Calculated properties

1. O interstitial in amorphous InGaZnO<sub>4</sub> (cooling rate 270 K/ps), at a site where it rests at charge 0 as a peroxide ion, with O bonded to In at 2.17 Å, In at 2.23 Å, In at 2.24 Å, and O bonded to Ga at 1.90 Å, In at 2.25 Å: HSE06 (relaxed in HSE06) (remark: a learned potential made the glass; not checked against measurements, and a related check on crystals missed; one site in one model; a lower form of another sort isn't counted) effective U parameter (correlation energy) -0.87 eV
2. O at an interstitial site in amorphous In-Zn oxide (In:Zn = 1:5 at. ratio), peroxo species when q = 0, r(O–Zn) = 1.99, 2.01, 2.30 Å and, for the partner atom, r(O′–Zn) = 1.96, 2.05 Å: HSE06 (relaxed in HSE06) (remark: a learned potential made the glass; not checked against measurements, and a related check on crystals missed; one site in one model) effective U parameter (correlation energy) -0.84 eV
3. O at an interstitial site in amorphous In-Ga oxide (In:Ga = 1:1 at. ratio), site that forms a peroxide in charge state 0, with one O bonded to Ga at 1.92 Å and In at 2.27 Å and the other to Ga at 1.91 and 2.05 Å: HISS (remark: a learned potential made the glass; not checked against measurements, and a related check on crystals missed; a single hole may be bound too weakly; one site in one model) effective U parameter (correlation energy) -0.92 eV
4. near-interface Ge dangling bond with three Ge back-bonds at HfO<sub>2</sub>/Ge(001), at a depth of 0.4 Å in Ge, measured from interface 1 between its upper (001) face and HfO<sub>2</sub>: r²SCAN (remark: one site in one model; a nearby site is lower; a lower state of another sort isn't counted; the same calculation in HSE06 failed its lab check on Si and SiC) effective correlation energy U for defect charge q = 0 0.45 eV
5. SiO<sub>2</sub>-covered Si(110) capped with HfO<sub>2</sub>, Si dangling bond (backed by three Si, a centre of the Pb family) near the interface, at a depth of 0.8 Å in Si, measured from interface 1 between its upper (110) face and SiO<sub>2</sub>: r²SCAN (remark: one site in one model; the same calculation in HSE06 failed its lab check) effective correlation energy U for defect charge q = 0 0.70 eV
6. O at an interstitial site in amorphous In-Ga oxide (In:Ga = 3:1 at. ratio), at a site where it rests at charge 0 as a peroxide ion, with O bonded to Ga at 2.03 Å, Ga at 2.03 Å, In at 2.22 Å, and O bonded to In at 2.25 Å, In at 2.29 Å: HSE06 (relaxed in HSE06) (remark: a learned potential made the glass; not checked against measurements, and a related check on crystals missed; one site in one model) effective U parameter (correlation energy) -1.15 eV
7. substitutional nitrogen impurity (N_O) in amorphous In-Ga-Zn-O of composition In:Ga:Zn = 2:3:1, at an O site with original bond lengths of 1.83 and 1.87 Å (Ga–O) and 2.16 Å (In–O): HISS (remark: a learned potential made the glass; not checked against measurements, and a related check on crystals missed; a single hole may be bound too weakly; one site in one model) effective U parameter (correlation energy) 0.10 eV
8. interstitial carbon near the 4H-SiC(11-20)/SiO<sub>2</sub> interface, 0.9 Å into the amorphous SiO2 from interface 1, bonded to 1 C + 1 O at charge +2, bonded to 1 O at charge -2: HSE06 (remark: one site in one model; includes a wider rearrangement of the stack; the defect moves or rebonds away from this site; not converged with the cell's size; its depth differs with its charge; this method missed its lab check) effective correlation energy U for defect charge q = 0 3.94 eV, effective correlation energy U for defect charge q = -1 -1.19 eV